{"compound": "triclinic BaIn", "space_group": "P-1, no. 2", "method": "r²SCAN", "bulk modulus [GPa]": 24}
{"compound": "trigonal Ti3TaZn2C2", "space_group": "P3m1, no. 156", "method": "PET-MAD-S 1.6 (machine-learned potential)", "lowest optical phonon at the zone centre (negative if imaginary) [cm⁻¹]": 63.11}
{"compound": "triclinic C4H10S", "space_group": "P1, no. 1", "method": "rVV10", "volume [Å³/atom]": 9.0}
{"compound": "Ca4As2HBr", "space_group": "R3m", "system": "R3m order with 20% unlike pairs", "method": "PET-OMat-S (machine-learned potential)", "energy relative to the R-3m order with 40% unlike pairs [meV/atom]": 116.9}
{"compound": "epsilon-cobalt monosilicide", "system": "ε_[111] = +1%, uniaxial", "method": "LDA", "calculated band gap [eV]": 0.00}
{"compound": "cubic PdNi3S4", "space_group": "P-43m, no. 215", "method": "SOGGA", "volume [Å³/atom]": 15.2}
{"compound": "trigonal Ti3Fe3CN5", "space_group": "P3m1, no. 156", "method": "OFR2", "remark": "doubtful: it includes the strain energy of another functional's geometry", "formation energy [eV/atom]": -0.86}
{"compound": "La2ScFeO6", "space_group": "P-6m2", "method": "r²SCAN", "hole mass (harmonic mean over directions) [m_e]": 1.257, "largest spin moment on one atom [μB]": 4.053}